compound & system & theory & remark & result \\
\hline
Al(C2H5)2(acetylacetonato) adsorbate on Al/Co-terminated CoAl(110) & acac: acetylacetonate & rev-vdW-DF2 & this method missed its lab check; the program warned about an electronic state & chemisorption or physisorption energy (negative if bound) -1.91 eV; energy of formation from Al(s), CH4(g), H2O(g) and H2(g) 4.32 eV \\
adsorbed Al(CH3)Cl2 on Rh(111) & - & r²SCAN+rVV10//rev-vdW-DF2 & the same calculation in rev-vdW-DF2 missed its lab check; the slab's lower magnetic state isn't used & chemisorption or physisorption energy (negative if bound) -2.44 eV; energy of formation from Al(s), CH4(g), HCl(g) and H2(g) -3.99 eV \\
atomic hydrogen on the bare TaC(100) surface & surface coverage 0.78 /nm² & r²SCAN+rVV10 & this method missed its lab check & E_slab+ads − E_slab − E_ads,free -2.48 eV; E(adsorbate/surface) − E(surface) − ½E(H2) -0.14 eV \\
SiF4 on clean TiN(100) & undissociated, 0.86 molecules/nm² & rev-vdW-DF2 & the same calculation in r2SCAN+rVV10 missed its lab check & E_slab+ads − E_slab − E_ads,free -1.39 eV \\
benzene adsorbed on bare anatase TiO2(101) & undissociated, 0.86 molecules/nm² & ωB97M-V//r²SCAN+rVV10 & - & E_slab+ads − E_slab − E_ads,free -0.65 eV \\
Ru(EtCp)(dmpd) adsorbed on Ru(10-15) & dmpd: 2,4-dimethylpentadienyl & rev-vdW-DF2 & this method missed its lab check & chemisorption or physisorption energy (negative if bound) -4.12 eV; formation energy (reference species: Ru(s), CH4(g), H2(g)) 10.01 eV \\
Al(CH3O)Cl2* on Al-terminated Al3Ta(110) & - & RPBE//rev-vdW-DF2 & the same calculation in rev-vdW-DF2 missed its lab check & chemisorption or physisorption energy (negative if bound) -1.86 eV; formation energy relative to Al(s), CH4(g), H2O(g), HCl(g) and H2(g) -3.16 eV \\
HF adsorbed on Mo(321) with an F precoverage of 7.2 nm⁻² & periodic surface cell of 1.11 square nanometres & optB88-vdW//rev-vdW-DF2 & the same calculation in rev-vdW-DF2 missed its lab check on clean surfaces; an adsorbed state may be short-lived & chemisorption or physisorption energy (negative if bound) -0.44 eV; change in adsorption energy relative to the clean surface (positive = weaker binding) 0.11 eV \\
atomic O adsorbed on Si0.5Ge0.5(100), with OH on each dimer's Si and H on its Ge, on alternate sides of the row & surface coverage 0.82 /nm² & ωB97M-V//r²SCAN+rVV10 & not checked against measurements; one random arrangement of the alloy; a bond of the surface opens & E_slab+ads − E_slab − E_ads,free -6.81 eV; E(adsorbate/surface) − E(surface) − ½E(O2) -4.13 eV \\
BuOH adsorbed on amorphous SiO2 with 4.1 OH per nm² & undissociated, 0.69 molecules/nm² & RPBE-D3//r²SCAN+rVV10 & the same calculation in r2SCAN+rVV10 missed its lab check; one small patch, and a learned potential made the glass; the surface is metastable, as it has a lower form & E_slab+ads − E_slab − E_ads,free -1.10 eV \\
HI on clean RuAl(110) & undissociated, 1.00 molecules/nm² & RPBE & the same calculation in r2SCAN+rVV10 missed its lab check; at best metastable, as a reacted form is lower in r2SCAN+rVV10 & E_slab+ads − E_slab − E_ads,free -0.25 eV \\
octafluorocyclobutane adsorbed on hydroxylated α-Al2O3(0001), with 15.3 bridging OH per nm² & undissociated, 0.73 molecules/nm² & ωB97M-V//r²SCAN+rVV10 & not checked against measurements & E_slab+ads − E_slab − E_ads,free -0.46 eV \\
Pt(MeCp)Me3 adsorbed on Si(111), with one H on each top Si atom & undissociated, 0.87 molecules/nm² & ωB97M-V//r²SCAN+rVV10 & not checked against measurements & E_slab+ads − E_slab − E_ads,free -0.55 eV \\
Ir(acac)3 adsorbed on Ir(111) precovered with 3.7 NH per nm² & 1.61 nm² cell, acac: acetylacetonate & RPBE//rev-vdW-DF2 & the same calculation in rev-vdW-DF2 missed its lab check on clean surfaces; the search may have missed a lower arrangement of the layer & chemisorption or physisorption energy (negative if bound) 0.35 eV \\
O2 on an a-HfO2 surface with an OH density of 6.7 nm⁻² & undissociated, 0.84 molecules/nm² & rev-vdW-DF2//r²SCAN+rVV10 & not checked against measurements; one small patch, and a learned potential made the glass & E_slab+ads − E_slab − E_ads,free -0.20 eV \\
adsorbed CH2NH on Co(0001) & - & optB88-vdW//rev-vdW-DF2 & the same calculation in rev-vdW-DF2 missed its lab check & chemisorption or physisorption energy (negative if bound) -1.41 eV; reaction energy to form it from the gases CH4, NH3 and H2 0.93 eV \\
tricarbonyl(1,3-cyclohexadiene)ruthenium adsorbed on bare Cu2O(111) & undissociated, 0.81 molecules/nm² & RPBE-D3//r²SCAN+rVV10 & not checked against measurements; a bond of the surface opens & E_slab+ads − E_slab − E_ads,free -1.55 eV \\
Al(CH3)3 adsorbed on Al-terminated θ-CuAl2(001) precovered with 5.5 Cl per nm² & 1.46 nm² cell & r²SCAN+rVV10//rev-vdW-DF2 & the same calculation in rev-vdW-DF2 missed its lab check on clean surfaces; the surface itself rearranges; the layer rearranges into a higher form than its reference, and a lower one may exist & chemisorption or physisorption energy (negative if bound) -0.99 eV \\
adsorbed SiF4 on the Mo–Si-terminated t-MoSi2(110) surface (t = tetragonal) & - & optB88-vdW//rev-vdW-DF2 & the same calculation in rev-vdW-DF2 missed its lab check & chemisorption or physisorption energy (negative if bound) -0.35 eV; reaction energy to form it from the gases HF, SiH4 and H2 -5.71 eV \\
H2S on hydroxylated monoclinic ZrO2(001) with 7.5 bridging OH per nm² & undissociated, 0.93 molecules/nm² & ωB97M-V//r²SCAN+rVV10 & not checked against measurements & E_slab+ads − E_slab − E_ads,free -0.57 eV \\
AsH3/NiSi(010), clean surface, Pnma setting (b shortest) & undissociated, 0.89 molecules/nm² & rev-vdW-DF2 & not checked against measurements; may include a relaxation of the slab itself; the thin slab distorts; the surface is metastable, as it has a lower form; at best metastable, as a reacted form is lower in r2SCAN+rVV10 & E_slab+ads − E_slab − E_ads,free -0.81 eV \\
acetic acid adsorbed on GaN(0001), with OH on three in four of the top Ga atoms and H2O on the rest & undissociated, 0.95 molecules/nm² & RPBE-D3//r²SCAN+rVV10 & not checked against measurements; the slab has an unscreened polarization field; the surface is metastable, as it has a lower form & E_slab+ads − E_slab − E_ads,free -0.64 eV \\
SiPh(OMe)3 adsorbed on bare Cu(111) & undissociated, 0.67 molecules/nm² & rev-vdW-DF2 & the same calculation in r2SCAN+rVV10 missed its lab check & E_slab+ads − E_slab − E_ads,free -1.06 eV \\
NH3/fluorinated β-Ga2O3(010) (F_t 2.9 nm⁻², F_br 8.7 nm⁻²) & undissociated, 0.73 molecules/nm² & RPBE-D3//r²SCAN+rVV10 & not checked against measurements; the surface is metastable, as it has a lower form; a bond of the surface opens & E_slab+ads − E_slab − E_ads,free -1.80 eV \\
C2H2 adsorbed on Al/Ni-terminated NiAl(110) precovered with 12.8 Al per nm² & 0.94 nm² cell & rev-vdW-DF2 & this method missed its lab check on clean surfaces & chemisorption or physisorption energy (negative if bound) -1.95 eV; change in adsorption energy relative to the clean surface (positive = weaker binding) 0.20 eV \\
H2O adsorbed on a freestanding MoS2 monolayer with one S vacancy per 16 top-layer S sites & undissociated, 0.72 molecules/nm² & r²SCAN+rVV10 & not checked against measurements & E_slab+ads − E_slab − E_ads,free -0.22 eV \\
Al(CH3)3 adsorbed on Ni(111) & - & r²SCAN+rVV10//rev-vdW-DF2 & the same calculation in rev-vdW-DF2 missed its lab check; some starts fell apart, so it may be short-lived & chemisorption or physisorption energy (negative if bound) -1.72 eV; formation energy (reference species: Al(s), CH4(g), H2(g)) 0.46 eV \\
CF3 on the bare CoSi2(111) surface, terminated by a complete Si-Co-Si trilayer & undissociated, 0.91 molecules/nm² & rev-vdW-DF2 & not checked against measurements; at best metastable, as a reacted form is lower in r2SCAN+rVV10 & E_slab+ads − E_slab − E_ads,free -2.19 eV \\
Zr(NEtMe)4 adsorbed on a free monolayer of WSe2 & undissociated, 0.66 molecules/nm² & ωB97M-V//r²SCAN+rVV10 & not checked against measurements & E_slab+ads − E_slab − E_ads,free -1.05 eV \\
cyclo[C(CH2)CHCHCHCH] adsorbed on Sc/Si-terminated ScSi(010) (axes c < a < b) & - & rev-vdW-DF2 & this method missed its lab check & chemisorption or physisorption energy (negative if bound) -3.12 eV; ΔE_form (ref. CH4(g) and H2(g)) 4.72 eV \\
WCl5 on an a-InGaZnO4 surface with an OH density of 6.9 nm⁻² & undissociated, 0.86 molecules/nm² & HSE06-D3//r²SCAN+rVV10 & not checked against measurements; one small patch, and a learned potential made the glass; the surface is metastable, as it has a lower form; a bond of the surface opens & E_slab+ads − E_slab − E_ads,free -3.49 eV \\
CH4 bound to the Si-terminated (210) face of TiSi (unit cell with b < c < a) & - & r²SCAN+rVV10//rev-vdW-DF2 & the same calculation in rev-vdW-DF2 missed its lab check & chemisorption or physisorption energy (negative if bound) -0.29 eV \\